DFT results

Within LAK, Ba<sub>3</sub>ZrSn<sub>2</sub>O<sub>9</sub> (space group P-3m1, No. 164) (remark: doubtful: it includes the strain energy of another functional's geometry) is found to have an alloy formation enthalpy from the Pm-3m parent compounds BaSnO<sub>3</sub> and BaZrO<sub>3</sub> of -17.67 meV per atom.